Simulation summary

## Rh (space group Fm-3m), W solute atom at the (111) surface, W substituting for a mid-terrace surface Rh atom on unreconstructed vicinal (332), close-packed B-type steps (triangular microfacet), terrace width 12.3 Å, one W per 8.0 Å of step
RPBE on rescaled PBEsol geometries results
local magnetic moment on W: 0.0 μB